r²SCAN+rVV10 predicts that Au(111) under 1.5% of biaxial compression has a d-band centre of top-layer Au with respect to EF of -3.74 eV.
RPBE predicts that Co(0001) with Au in a quarter of its top layer (remark: the added element's arrangement is assumed) has a d-band centre of top-layer Au with respect to EF of -3.99 eV and a d-band centre of top-layer Co with respect to EF of -1.41 eV.